Computed values

zinc-blende InAs (F-43m), Sb on In's site, charge +2 by PBEsol -> distance from Sb to As (the 4 nearest As) 2.65 Å